Computed values

At the hybrid DFT (HSE06) level, a (010) slab of SrCa5Se6 [#12] (6.3 Å film) shows an ionization energy of 4.51 eV.